Within r²SCAN+U, chromium antimonate [No. 65] is found to have an electron effective mass of 0.59 m_e.
Within r2SCAN, AgMnPaS4 [No. 74] is found to have an electron effective mass of 3.70 m_e.
Within r²SCAN+U, Sr2BiFeO5 [No. 36] is found to have an electron effective mass of 27.00 m_e.
UP2O8Cl [No. 12] was studied in r2SCAN, where its electron effective mass equals 5.10 m_e.
Within r2SCAN, orthorhombic Dy2TiO5 is found to have an electron effective mass of 2.50 m_e.
FePdBr4 [No. 82] was studied in r²SCAN+U+rVV10, where its electron effective mass equals 2.30 m_e.
barium metagermanate [No. 2] was studied in r2SCAN, where its electron effective mass equals 0.45 m_e.
Within r2SCAN, Cu2F5 [No. 2] is found to have an electron effective mass of 3.20 m_e.
Within r²SCAN+U, AuCr3O8 [No. 12] is found to have an electron effective mass of 6.30 m_e.
Ba2HOAt [No. 12] was studied in r²SCAN+rVV10, where its electron effective mass equals 1.30 m_e.
ordered Sr0.5Ca0.5SnS2 [No. 10] was studied in r²SCAN+rVV10, where its electron effective mass equals 0.33 m_e.
Within r2SCAN, AcNbON2 [No. 99] is found to have an electron effective mass of 0.20 m_e.
Within r²SCAN+rVV10, Rb6AlAs3 [No. 11] is found to have an electron effective mass of 0.24 m_e.
K2Li2ThSe4 [C2/m] was studied in r²SCAN+rVV10, where its electron effective mass equals 0.91 m_e.
Ca4SbTe2I [No. 139] was studied in r²SCAN+rVV10, where its electron effective mass equals 0.36 m_e.
Fr2HoAgF6 [No. 225] was studied in r2SCAN, where its electron effective mass equals 0.46 m_e.